First-principles data

Calculations on the etch step (*CH2)SiF3 + HCl(g) → *CH3 + SiClF3(g) (HCl breaking the last Si-C back bond) on hydroxylated (101) face of α-cristobalite (SiO2) bearing 4.9 Q³ silanols per nm² (1.63 nm² slab model) with r²SCAN+rVV10 yield a Si-Cl distance at the transition state (a bond that the reaction forms) of 2.41 Å, a C-H distance at the transition state (a bond that the reaction forms) of 1.22 Å, a scissile Cl–H bond length in the transition structure of 1.79 Å, a scissile Si–C bond length in the transition structure of 2.03 Å and a lower limit of the transition-state imaginary vibrational frequency of 301 1/cm.